r²SCAN gives Gd2OSe2 (Pnma, No. 62) (at 300 K) a frequency below which heat is carried in 100 nm grains (50%) of 54 cm-1 and a frequency below which heat is carried in 100 nm grains (90%) of 156 cm-1.
HSE06 with spin–orbit coupling gives valence-band holes in Ag2ZnSnTe3S (Cm, No. 8) a highest power factor over relaxation time (with a coefficient of at least 100 microvolt per K, 300 K) of 7.6 ×10¹⁰ W/(m K² s).
r2SCAN+rVV10 gives InSbS (C2/m) a percent change of axes for 1 percent of volume (a) of 0.39, a percent change of axes for 1 percent of volume (b) of 0.11 and a percent change of axes for 1 percent of volume (c) of 0.41.
r²SCAN gives Ba8SrB6N12 (Pm-3m) (remark: has imaginary modes) an electronic permittivity of 4.12, an ionic permittivity of 13.0, a refractive index of 2.03, a birefringence of 0.000, a reflectance below the gap of 0.116 and an electronic polarisability of 61.7 Å³ per formula unit.
r²SCAN predicts that CoAuS2 (P6_3/mmc, No. 194) has a rms displacement at 298 K (Co, c) of 0.057 Å, a rms displacement at 298 K (Co, perpendicular to c) of 0.064 Å, a rms displacement at 298 K (Au, c) of 0.062 Å, a rms displacement at 298 K (Au, perpendicular to c) of 0.126 Å, a rms displacement at 298 K (S, c) of 0.059 Å and a rms displacement at 298 K (S, perpendicular to c) of 0.071 Å.
r2SCAN and HSE06 gives BaPtIrO6 (P312, No. 149) a strongest infrared line of 519 cm-1, a strongest infrared line's intensity of 3590 km/mol, a total infrared intensity of 7152 km/mol and a highest polar longitudinal frequency of 664 cm-1.
r²SCAN gives SrGe3S4 (Pm) (at 300 K) a frequency below which heat is carried in 100 nm grains (50%) of 64 cm-1 and a frequency below which heat is carried in 100 nm grains (90%) of 149 cm-1.
r²SCAN gives PdBi (P6_3/mmc, No. 194) a strongest Raman line of 87 cm-1.